Computed values

r2SCAN meta-GGA run on monoclinic Cu2MgSiSe2S2 [C2, monoclinic], (22-1) facet finished: surface energy σ = 0.52 J m⁻²
r2SCAN meta-GGA run on D019 Fe3Sn [P6_3/mmc, hexagonal] finished: modulus of elasticity in shear = 51 GPa, Young's modulus = 134 GPa